Computed values

Formula & Case & Theory & Remark & Result \\
\hline
gaseous OsOCl3 & name: trichlorooxoosmium & r2SCAN-D4//ωB97X-D3(BJ) & not checked against measurements & ionization energy without geometry relaxation 9.07 eV; IE_ad 8.88 eV; electron affinity at the fixed neutral geometry 2.61 eV; adiabatic electron affinity E$_{ea}$ 2.90 eV; VDE (anion) 3.00 eV \\
gaseous GeMe3(SiH3) & name: trimethyl(silyl)germane & r2SCAN-D4//ωB97X-D3(BJ) & not checked against measurements & ionization energy without geometry relaxation 9.15 eV; IE_ad 8.31 eV \\
gaseous TaCl4(NEtMe) & name: tetrachloro(ethylmethylamido)tantalum & PBE0-D3(BJ)//ωB97X-D3(BJ) & not checked against measurements & ionization energy without geometry relaxation 9.43 eV; electron affinity at the fixed neutral geometry 1.64 eV; adiabatic electron affinity E$_{ea}$ 1.90 eV; VDE (anion) 2.30 eV \\
gaseous TaCl(NMe2) & name: chloro(dimethylamido)tantalum & B2GP-PLYP-D3(BJ)//ωB97X-D3(BJ) & not checked against measurements; a ground state's spin is unsure & ionization energy without geometry relaxation 6.67 eV; IE_ad 6.51 eV; adiabatic electron affinity E$_{ea}$ 0.71 eV; VDE (anion) 1.08 eV \\
gaseous Os(OH)2 & name: dihydroxoosmium & ωB97M-V//ωB97X-D3(BJ) & not checked against measurements; a ground state's spin is unsure; not a one-electron transition, so may not be a spectrum's first strong band & ionization energy without geometry relaxation 8.39 eV \\
gaseous Ti(NMe2)3 & name: tris(dimethylamido)titanium & PBE0-D3(BJ)//ωB97X-D3(BJ) & not checked against measurements & ionization energy without geometry relaxation 5.81 eV; IE_ad 5.60 eV \\
gaseous InOBr & name: bromooxoindium & B2GP-PLYP-D3(BJ)//ωB97X-D3(BJ) & not checked against measurements & ionization energy without geometry relaxation 9.67 eV; adiabatic ionization potential with rearrangement of the cation 8.83 eV; electron affinity at the fixed neutral geometry 1.05 eV; adiabatic electron affinity E$_{ea}$ 1.77 eV; VDE (anion) 3.18 eV \\
gaseous TiCl & name: titanium monochloride & r2SCAN-D4//ωB97X-D3(BJ) & - & ionization energy without geometry relaxation 7.24 eV \\
gaseous CoH2Cl & name: chlorodihydridocobalt & PBE0-D3(BJ)//ωB97X-D3(BJ) & not checked against measurements; the double hybrid and the other functionals disagree; a ground state's spin is unsure; a species has a lower, rearranged form & ionization energy without geometry relaxation 9.33 eV \\
gaseous Sb(OH)2 & name: dihydroxoantimony & B2GP-PLYP-D3(BJ)//ωB97X-D3(BJ) & not checked against measurements & ionization energy without geometry relaxation 7.84 eV; IE_ad 7.36 eV; electron affinity at the fixed neutral geometry 0.72 eV; adiabatic electron affinity E$_{ea}$ 1.00 eV; VDE (anion) 1.17 eV \\
gaseous RuCl(NH2) & name: amidochlororuthenium & ωB97M-V//ωB97X-D3(BJ) & not checked against measurements; spin-contaminated & ionization energy without geometry relaxation 8.84 eV \\
gaseous HfCl4(C2H4) & name: tetrachloro(ethylene)hafnium & B2GP-PLYP-D3(BJ)//ωB97X-D3(BJ) & not checked against measurements & ionization energy without geometry relaxation 10.84 eV; electron affinity at the fixed neutral geometry 0.61 eV; adiabatic electron affinity E$_{ea}$ 1.93 eV; VDE (anion) 3.23 eV \\
gaseous TiF2(NH2) & name: amidodifluorotitanium & ωB97M-V//ωB97X-D3(BJ) & not checked against measurements & ionization energy without geometry relaxation 8.49 eV; IE_ad 8.22 eV; electron affinity at the fixed neutral geometry 0.38 eV \\
gaseous TiF3(OH) & name: trifluoro(hydroxo)titanium & PBE0-D3(BJ)//ωB97X-D3(BJ) & not checked against measurements & ionization energy without geometry relaxation 12.95 eV; IE_ad 11.98 eV; electron affinity at the fixed neutral geometry 0.39 eV; adiabatic electron affinity E$_{ea}$ 1.18 eV; VDE (anion) 2.17 eV \\
gaseous SiH(NHtBu)2 & name: bis(tert-butylamido)hydridosilicon & B2GP-PLYP-D3(BJ)//ωB97X-D3(BJ) & not checked against measurements & ionization energy without geometry relaxation 6.53 eV; IE_ad 5.11 eV; electron affinity at the fixed neutral geometry 0.13 eV; adiabatic electron affinity E$_{ea}$ 0.91 eV; VDE (anion) 1.56 eV \\
gaseous BCl2(StBu) & name: (tert-butanethiolato)dichloroborane & ωB97M-V//ωB97X-D3(BJ) & not checked against measurements & ionization energy without geometry relaxation 9.59 eV; IE_ad 9.11 eV; adiabatic electron affinity E$_{ea}$ 0.22 eV; VDE (anion) 1.27 eV \\